zinc segregated at the Cu(111)∥C-terminated 3C-SiC(-1-1-1) coincidence interface, lowest-energy site, one solute atom per 0.72 nm², 13:9 surface unit cell match, twist angle 13.9°, SiC strain -1.4% and -1.4% by DFT-r2SCAN (remark: an idealized interface, with no sites tried inside the SiC) -> minimum Zn-C distance from the solute 2.30 Å, minimum Zn-Cu distance from the solute 2.42 Å, minimum Zn-Si distance from the solute 2.78 Å, Bader partial charge of the Zn impurity atom 0.54 e, zinc solute atomic volume from Voronoi analysis 11.6 Å^3